DFT results

GGA-PBEsol run on Ru7Rh2 (P-31m) finished: B0 = 331 GPa